Simulation summary

Compound & Symmetry & Case & Theory & Remark & Surface energy [J/m^2] & expt. \\
\hline
In₂BPSb₂ & P3m1 & (11-20) face, d_slab = 4.2 Å & PBE & - & 0.2 & - \\
ordered Sn₀.₅Si₀.₅O₂ & Pmn2₁ & (100) face, d_slab = 7.4 Å & TPSS & doubtful: it includes the strain energy of another functional's geometry & 1.4 & - \\
ordered AlP₀.₄As₀.₆ & R3m & (11-20) face, d_slab = 8.0 Å & vdW-DF2 & doubtful: it includes the strain energy of another functional's geometry & 0.8 & - \\
TiO2 & Pnma & (001) surface, 18.0 Å film & MACE-MPA-0 (machine-learned potential) & doubtful & 0.8 & TiO2 (rutile, P42/mnm): mean surface energy 2.2 J/m² (calorimetry) \\